Computed values

formula; symmetry; case; method; remark; E_f [eV atom⁻¹]; measured
HfMgNi4; F-43m; -; HSE06 hybrid DFT; -; -0.31; -
Sb4Te3; R-3m; -; optPBE-vdW; -; -0.09; -
LiO6OsP2; R3m; -; r2SCAN meta-GGA; doubtful: it includes the strain energy of another functional's geometry; -1.44; -
F18GeSn2Sr3; R32; -; vdW-DF2; doubtful: it includes the strain energy of another functional's geometry; -3.20; -
CeCoRhSiSn; Imm2; -; GGA-PBEsol; -; -0.67; -
Fe4GaV3; Pmmm; -; r2SCAN meta-GGA; doubtful; -0.06; -
F5O2Pd; P1; -; DFT-LDA; doubtful: it includes the strain energy of another functional's geometry; -1.04; -
Au3Cu; Pmmn; -; HSE06 hybrid DFT; -; -0.03; Au3Cu (phase not stated): formation enthalpy -16.1 kJ/mol (298 K)
SSnTe; R-3m; -; PET-OMAD-S (machine-learned potential); doubtful: it includes the strain energy of another functional's geometry; -0.19; -
Ca2MgNZn; P4/mmm; -; SevenNet-l3i5 (machine-learned potential); -; -0.49; -
AlCa3NSb2; Immm; -; MACE-MPA-0 (machine-learned potential); -; -0.89; -
NbTaTe; P4mm; -; rVV10; -; -0.19; -
NbCl5; P63/mmc; -; r²SCAN+D3(BJ); -; -1.50; NbCl5 (C2/m): formation enthalpy -797.1 kJ/mol (298 K)
Co5CuNi2; Cmmm; -; DFT-LDA; -; 0.06; -
Ag2Cl6Ir; R-3; -; HSE06+D3(BJ); -; -0.57; -
Cl6K2ScTl; R3; R3 ordering, 20% unlike pairs; HSE06 hybrid DFT; -; -1.99; -
Ni2RuSi4W2; P3m1; -; r2SCAN meta-GGA; -; -0.08; -
C3Se8; P-1; -; r²SCAN+D3(BJ); -; 0.36; -
Ca2Cu2LaLuSe6; Pm; -; GGA-PBEsol; -; -1.49; -
NaO6SbSc2; R3; -; SevenNet-0 (machine-learned potential); -; -2.60; -
F4Li2Mg; Cmmm; -; PET-MAD-S 1.6+D3(BJ) (machine-learned potential); -; -3.44; -
AuNi3Sn3; Cm; -; DFT-LDA; doubtful: it includes the strain energy of another functional's geometry; -0.21; -
CaZn; Cmcm; -; GGA-PBEsol; -; -0.21; -
Al2As2Ga2InP3; Cm; -; SevenNet-l3i5 (machine-learned potential); -; -0.43; -
Mn7Ga2O6; C2/m; -; HSE06 hybrid DFT; doubtful: it includes the strain energy of another functional's geometry; -1.27; -
Ga2SSe3Zn; P1; -; GGA-PBEsol; -; -0.65; -
Al4Nb2Y; I4/mmm; -; r2SCAN meta-GGA; -; -0.49; -
LiO6Pb2Sc; R3; -; GGA-PBEsol; -; -1.77; -
Al4CoNi2Ti; P4/mmm; -; DFT-LDA; doubtful: it includes the strain energy of another functional's geometry; -0.55; -
CoFe2; Cmcm; -; GGA-PBEsol; doubtful; 0.05; -
CoGe4PdRu2; Pm; -; GGA-PBEsol; -; -0.34; -
Mo3SSe7Sn; P3m1; -; rVV10; -; -0.43; -